According to BEEF-vdW, Y2Ca3Sb4 (Pc) (compare: mixture) has a BEEF-vdW formation energy of -1.079 eV/atom, a formation energy uncertainty from the BEEF-vdW ensemble of 0.178 eV/atom, an ensemble uncertainty of the reaction energy for formation from the competing phases of 18 meV per atom and a fraction of ensemble samples in which its formation from the competing phases is energetically favourable of 27 %.
According to r²SCAN, MgAl2SnO6 (Pna21) has a magnetization M of 0.00 μB per atom.
At the r2SCAN+rVV10 level, VGa2CoTe6 (P3m1) shows a largest atomic magnetic moment of 2.28 μ_B, a saturation magnetisation μ_0M_s of 0.00 T, an absolute DOS spin polarization at EF of 0.00 % and an energy of the lowest non-ferromagnetic order relative to the ferromagnetic state of -92 meV per magnetic atom.
According to r²SCAN, CrFeMnLaN4 (P31) has a magnetization M of 0.25 μB per atom.
At the r2SCAN+rVV10 level, Be3Sb2P4 (P21/c) shows a magnetization M of 0.00 μB per atom.
At the r²SCAN level, Pt3Zn5Sn2 (P4/mmm) shows a magnetization M of 0.00 μB per atom.
At the r²SCAN level, PtPbO3 (Fd-3m) shows a formation energy of -0.83 eV/atom.
At the a test of r2SCAN+U's magnetic order (no splitting calculated) level, MnCuKF6 (P42/mmc) (remark: not an altermagnet) shows a mean altermagnetic spin-splitting energy calculated with the HSE06 hybrid functional of 0.000 eV.